Simulation summary

formula	space group	case	method	remark	result	measured
monoclinic Ag2S3Si	P21/c, monoclinic	(11-2) surface plane	r2SCAN	-	surface energy per unit area 0.33 J m-2	-
pseudowollastonite-type BaGeO3	C2/c	-	r2SCAN	-	E_form -2.50 eV/atom	-
hexagonal La2O3	P-3m1	-	r2SCAN	-	r2SCAN electronic dielectric constant 4.45	electronic permittivity = 4 (refractive index squared)
orthorhombic Ca3Hg	Pnma, orthorhombic	-	r2SCAN	the magnetic order is undecided	net magnetic moment μ 0.01 Bohr magnetons per atom	-
LaRuGe3	I4mm	-	r2SCAN	-	bulk modulus 105 GPa	-
Sr3MgZr4(AsO4)8	Cm	(100) surface	PBEsol	-	surface energy per unit area 0.48 J m-2	-
Co2SiO4	Imma	neutral O vacancy, O-rich	r2SCAN	-	energy of formation 4.15 eV	-
orthorhombic Ni2P3Ti4	Amm2, orthorhombic	-	r2SCAN	-	V/N 13.1 Å³/atom	-
cubic Ba6S8Zr	Fm-3m, cubic	-	r2SCAN+rVV10	-	V/N 32.8 Å³/atom	-
tetragonal Ag2O4SiZn	I-4, tetragonal	-	HSE06 with spin-orbit coupling where it matters, at 300 K	-	m*_DOS,e (HSE06) 0.36 m_0	-
Bi14O20(SO4)	Cm	(22-1) surface	r2SCAN	-	surface energy per unit area 0.26 J m-2	-
BaPt2Pb2	P21/m	-	r2SCAN	-	calculated density 12.00 g/cm^3; decomposition energy ΔEd (compound minus competing phases) -44 meV atom⁻¹; atomisation energy per atom 4.46 eV/atom; density of states at the Fermi energy 0.42 per eV per atom	-
cubic BeTe4Zn3	P-43m, cubic	-	r2SCAN+rVV10	-	net magnetic moment μ 0.00 Bohr magnetons per atom	-
tetragonal F4K2Mg	I4/mmm, tetragonal	-	HSE06	-	calculated minimum direct band gap 8.99 eV	-
B20 AlPd	-	-	r2SCAN	-	minimum anti-site pair energy 2.54 eV	-
monoclinic C6H6O8N4F4	P21/c, monoclinic	-	r2SCAN+rVV10	-	bulk modulus 19 GPa	-
monoclinic GdLu3S6	P21/m, monoclinic	-	r2SCAN	-	E_form -2.33 eV/atom	-
AlCZr2 MAX phase	-	dilute Li dopant	r2SCAN	-	enthalpy of solution of Li at saturation 0.81 eV; Li solute misfit volume ΔV 2.6 Å^3	-
FePt2Cu	P4/mmm	-	r2SCAN	-	minimum anti-site pair energy 0.32 eV	-
high-pressure clinoenstatite (MgO3Si)	C2/c, monoclinic	-	r2SCAN	-	calculated density 3.30 g/cm^3; decomposition energy ΔEd (compound minus competing phases) 9 meV atom⁻¹; atomisation energy per atom 6.04 eV/atom	MgO3Si (enstatite, Pbca): density = 3.209 g/cm³ (298 K, given as specific gravity)
MgZnTeS	P3m1	-	HSE06	-	net magnetic moment μ 0.00 Bohr magnetons per atom	-
tetragonal Ga2MgN4Sn	I-42m, tetragonal	-	HSE06	-	p-type Fermi surface complexity factor calculated with the HSE06 hybrid functional 2.9; hole mass mh along the lowest-mass direction with the HSE06 hybrid functional 1.09 m_0; largest principal hole effective mass (HSE06) 1.12 m_0; smallest HSE06 direct gap between the top two valence bands near the band edge 0.01 eV; assured valence-band Fermi surface complexity factor Nv*K* from HSE06 2.9; assured DOS mass md* for holes from HSE06 2.23 m_0	-
zircon-type HfO4Si	-	(100) surface plane	r2SCAN	-	adsorption energy of undissociated H2O with the run's XC functional -1.11 eV	-
tetragonal C5HfZr4	I4/mmm, tetragonal	(001) surface plane	PBEsol	-	surface energy per unit area 1.82 J m-2	-